Crystal	Symmetry	Method	E_f [eV/atom]	expt.
PbO2	Pnnm, #58	DFT (LDA)	-1.16	PbO2 (plattnerite, P42/mnm): formation enthalpy = -277.4 kJ/mol (298.15 K)
Au2AgSi	R-3m	BEEF-vdW	0.12	-
Lu2Ga2P2SbAs	P2, #3	DFT (r2SCAN)	-0.60	-
Nb3VP4	P3m1, #156	DFT (LDA)	-0.86	-
BaCa2Zn2	Cmmm, #65	DFT (PBEsol)	-0.16	-
Zr2MgIn	I4/mmm, #139	DFT (LDA)	-0.24	-
Ti2Co2Al	Immm	DFT (r2SCAN)	-0.37	-
Li2Al	Cmcm, #63	SevenNet-0 (machine-learned potential)	-0.16	-